formula; symmetry; functional; result
Pb3O5Te; Cmc2_1; r2SCAN+rVV10; "5p-projected electron count per Te site in the occupied bands 2.0; centre of gravity of the occupied Te 5p states with respect to the top of the valence band -4.37 eV; 2p-projected electron count per O site in the occupied bands 4.9; centre of gravity of the occupied O 2p states with respect to the top of the valence band -2.61 eV"
MgH2P2O6·4H2O; P-1; r2SCAN+rVV10; "1s-projected electron count per H site in the occupied bands 0.4; centre of gravity of the occupied H 1s states with respect to the top of the valence band -6.98 eV; 3p-projected electron count per P site in the occupied bands 1.5; centre of gravity of the occupied P 3p states with respect to the top of the valence band -5.36 eV; 2p-projected electron count per O site in the occupied bands 5.1; centre of gravity of the occupied O 2p states with respect to the top of the valence band -3.31 eV"
Sr-Ca-Zn compound Sr2CaZn6; P6/mmm; DFT (r2SCAN); "3d-projected electron count per Zn site in the occupied bands 10; Zn 3d-band center vs. EF (occupied states) -7.35 eV"
Na3H2At; I4/mmm; DFT (r2SCAN); "1s-projected electron count per H site in the occupied bands 1.6; centre of gravity of the occupied H 1s states with respect to the top of the valence band -0.87 eV; 6p-projected electron count per At site in the occupied bands 5.7; centre of gravity of the occupied At 6p states with respect to the top of the valence band -1.52 eV"
Tl2HgNpI6 (thallium mercury neptunium iodide); R3; r2SCAN+U; "5f-projected electron count per Np site in the occupied bands 3.9; centre of gravity of the occupied Np 5f states with respect to the top of the valence band -1.68 eV; 5p-projected electron count per I site in the occupied bands 5.2; centre of gravity of the occupied I 5p states with respect to the top of the valence band -1.48 eV"
YBiTe3 (yttrium bismuth telluride); P2_1/m; r2SCAN+rVV10; "4d-projected electron count per Y site in the occupied bands 1.8; 6s-projected electron count per Bi site in the occupied bands 2.0; centre of gravity of the occupied Bi 6s states with respect to the top of the valence band -10.57 eV; 6p-projected electron count per Bi site in the occupied bands 2.5; 5s-projected electron count per Te site in the occupied bands 1.8; centre of gravity of the occupied Te 5s states with respect to the top of the valence band -10.30 eV"
La5Zn2Ga5; C2/m; DFT (r2SCAN); "4s-projected electron count per Ga site in the occupied bands 1.2; Ga 4s-band center vs. EF (occupied states) -5.98 eV; 4p-projected electron count per Ga site in the occupied bands 2.3; Ga 4p-band center vs. EF (occupied states) -1.53 eV"
UAs2S6; P42/m; r2SCAN+rVV10; "6d-projected electron count per U site in the occupied bands 2.8; 5f-projected electron count per U site in the occupied bands 2.8; centre of gravity of the occupied U 5f states with respect to the top of the valence band -1.29 eV; 4s-projected electron count per As site in the occupied bands 1.7; centre of gravity of the occupied As 4s states with respect to the top of the valence band -10.42 eV; 4p-projected electron count per As site in the occupied bands 2.7"